Computed values

We ran r2SCAN+rVV10 on Cs2TiS3 (Cmcm) and found that its formation energy per atom is -1.66 eV atom⁻¹.